Computed values

With DFT (LDA), we obtain for hexagonal CaZnGe (space group P63/mmc, #194) a volume of 20.1 Å3/atom.

Calculations on tetragonal CaMgZn2Al (space group I-4m2, #119) (+1.5% biaxial strain in the (001) plane) with PET-OMat-S (machine-learned potential) yield a strain energy E_s of 1.531 meV atom⁻¹ and a mean biaxial stress (tension positive) of 0.734 GPa.

Calculations on rhombohedral Sb2GaP3 (space group R3, #146) (on the lattice of In2GaP3) with DFT-PBEsol yield a lowest Γ-point phonon frequency excluding acoustic modes (imaginary reported as negative) of -53.96 cm^-1.

With DFT-PBEsol, we obtain for trigonal In3BN3P (space group P3m1, #156) (-1% biaxial strain in the (11-20) plane) a lowest Γ-point phonon frequency excluding acoustic modes (imaginary reported as negative) of 55.31 cm^-1.

Calculations on orthorhombic cadmium metavanadate (space group Amm2, #38) with DFT (LDA) yield a theoretical min. direct gap of 1.566 eV.

With DFT (r2SCAN), we obtain for CuAl2PSe2 (space group I-4m2) a formation enthalpy of -0.74 eV/atom.

Calculations on SrRh2Ge2 (space group I4/mmm) with DFT-PBEsol yield a D(E) averaged from about 0.2 eV below to about 0.2 eV above E_F of 0.316 states/eV per atom, a Drude ħω_p (rms average over x, y and z) of 4.054 eV, a ħω_p,ab of 3.501 eV, an intraband plasma frequency ω_p (E ∥ c) of 4.978 eV, a ρ_0λ averaged over transport directions of 19.89 10⁻¹⁶ Ω m² and a basal-plane ρλ of 23.34 10⁻¹⁶ Ω m².

With HSE06+D3, we obtain for trigonal Si2SeS3 (space group P-3m1, #164) an ω_max(Γ) of the simulation cell of 570.3 cm^-1 and an alloy formation enthalpy from the P-3m1 parent compounds SiS2 and SiSe2 of 12.00 meV atom⁻¹.

Calculations on trigonal In2Al2PAs3 (space group P3m1, #156) with DD-RSH-CAM yield a theoretical energy band gap of 1.63 eV.

Calculations on Ge2SeTe (space group R-3m) with r²SCAN+SOC (remark: doubtful: it includes the strain energy of another functional's geometry) yield a formation enthalpy of -0.05 eV/atom.

Calculations on rhombohedral Pd3SnSe5 (space group R3, #146) with hybrid DFT (HSE06) yield a volume of 20.2 Å3/atom.

Calculations on tetragonal Sr2GaSbO6 (space group I4/m, #87) with MACE-MPA-0 (machine-learned potential) yield a formation enthalpy of -2.38 eV/atom.

With DFT-PBEsol, we obtain for orthorhombic MgCd2ZnTe4 (space group Pmm2, #25) a bulk modulus K of 42 GPa.

With hybrid DFT (HSE06), we obtain for zinc gallate spinel a lowest Γ-point phonon frequency excluding acoustic modes (imaginary reported as negative) of 135.4 cm^-1.

Calculations on cubic BaFeO3 (space group Pm-3m, #221) with DFT (r2SCAN) yield a D(E) averaged from about 0.2 eV below to about 0.2 eV above E_F of 0.131 states/eV per atom, a spin polarization around the Fermi energy of 70.96 % and a largest local magnetic moment (spin contribution) of 3.455 μB.

Calculations on tetragonal MgBeGe2P4 (space group I-4, #82) (+1% biaxial strain in the (110) plane) with hybrid DFT (HSE06) yield a lowest Γ-point phonon frequency excluding acoustic modes (imaginary reported as negative) of 126.9 cm^-1.

With DFT (r2SCAN), we obtain for monoclinic Cs2AuInH6 (space group Cm, #8) a formation enthalpy of -0.20 eV/atom.

With r²SCAN+D3(BJ), we obtain for monoclinic Bi2Sb2SSeTe4 (space group Cm, #8) (-1% uniaxial strain along [001]) a longest center-to-vertex distance in the S coordination polyhedron of 2.822 Å and an avg. transverse strain ε_T of 0.338 %.

With PET-OMat-S (machine-learned potential), we obtain for tetragonal Na2Li2SSe (space group P4mm, #99) a volume of 19.0 Å3/atom.

With r²SCAN+SOC, we obtain for trigonal HfZrTiSe6 (space group P312, #149) (at 1.5 GPa) a theoretical energy band gap of 0.00 eV.

With LAK, we obtain for trigonal dimolybdenum carbide (space group P-3m1, #164) a volume of 12.9 Å3/atom.

Calculations on Zr2S (space group P63/mmc) (-0.75% uniaxial strain along [0001]) with DFT (LDA) (remark: without LO-TO splitting) yield an ω_max(Γ) of 340 cm^-1.

Calculations on hexagonal YHBrI (space group P63mc, #186) (at 2 GPa) with SCAN+rVV10 yield a volume of 22.9 Å3/atom.

Calculations on tetragonal LiMn2GaO4 (space group I-42m, #121) with mBJ (remark: not the ground state) yield a magnetic moment of 1.25 μB per atom.

Calculations on tetragonal AuSn2In (space group I4/mmm, #139) with AM05 yield a D(E) averaged from about 0.2 eV below to about 0.2 eV above E_F of 0.396 states/eV per atom.

With DFT (r2SCAN), we obtain for HfIrBi (space group F-43m) (on the lattice of HfCoBi) an average nearest-neighbor distance ⟨d_NN⟩ of 2.663 Å and a mean distance between the iridium site and the 8 closest atoms of 2.663 Å.

With DFT-PBEsol, we obtain for monoclinic In4Al2AsPSb4 (space group C2, #5) (at 3 GPa) a lowest Γ-point phonon frequency excluding acoustic modes (imaginary reported as negative) of 29.91 cm^-1.

Calculations on monoclinic SrCd2C3N6 (space group C2/m, #12) with DFT-PBEsol yield a bulk modulus K of 84 GPa.

Calculations on Ta2W2Nb (space group C2/m) with hybrid DFT (HSE06) yield a formation enthalpy of -0.04 eV/atom.

With PET-OMat-S (machine-learned potential), we obtain for Li3GaI4 (space group I4/mmm) an ω_max(Γ) of the simulation cell of 247.2 cm^-1.

Calculations on tetragonal MnGaAl2 (space group I4/mmm, #139) with HISS (remark: doubtful) yield a lowest Γ-point phonon frequency excluding acoustic modes (imaginary reported as negative) of 132.0 cm^-1.

Calculations on Fr2CuAgTiSe4 (space group C222) with r²SCAN+D3(BJ)-ATM yield a hole effective mass m_h* harmonically averaged over directions of 0.875 m₀.